Simulation summary

crystal, space group, case, functional, remark, surface energy [J/m2]
PbGe2O6, P321, (01-11) surface, r²SCAN, -, 1.28
Be2Si5N8, Pmn21, (010) surface, r²SCAN, -, 1.32
CsF2NbO2, Amm2, (100) slab, r²SCAN, -, 0.21
Ge3LaO13PbY3, P6_3, (10-11) slab, r²SCAN, may be polar, 1.26
TaVNiB2, Imm2, "(013) surface, no spin", r²SCAN, -, 3.48
BaBiF4Sr2, P4mm, (102) slab, r²SCAN, -, 0.47
Mg2NTe, P6_3/mmc, (0001) slab, r²SCAN, -, 0.07
B4K6Nb3O24Ta3, Pm, (011) slab, r²SCAN, -, 0.99
Co3FeLu2, P4_332, (211) slab, r²SCAN, -, 1.97
ScIr2In, Fm-3m, (100) surface, r²SCAN, -, 2.16
Al2TeO6, P-31m, (11-22) surface, r²SCAN, -, 1.83
CoTaZn2, Fm-3m, (100) slab, r²SCAN, perhaps lowered by a distortion, 1.96
NaTe4V2, C2/m, (311) slab, PBEsol, -, 0.37
half-Heusler AgAsMg, -, (331) slab, r²SCAN, perhaps lowered by a distortion, 0.74
InGa7N8, Cm, (023) surface, r²SCAN, -, 1.81
GeNaNbO5, P2_1/c, (100) slab, r2SCAN+rVV10, -, 1.07
Si10Ta2W3, C2/m, (20-7) slab, r²SCAN, -, 2.39
Ag2AlBiO12Te2Zn2, I4_1/acd, (211) slab, r²SCAN, may be polar, 1.10
Ba6CoSc2Ta3O18, P-3m1, "(0001) surface, no spin", r2SCAN+rVV10, may be polar, 2.28
ordered Ga0.625Al0.375As, P-4, (103) slab, r²SCAN, -, 0.97
BeMn2Ni, P4/nmm, (210) slab, r²SCAN, -, 2.18
Cl12MnV5, P-3m1, (01-12) slab, r2SCAN+U+rVV10, -, 0.50
Ga2Ge3Ir4Zn, P2_12_12, (102) slab, r²SCAN, -, 1.49
Se2SiY3, Immm, (010) slab, r²SCAN, -, 0.85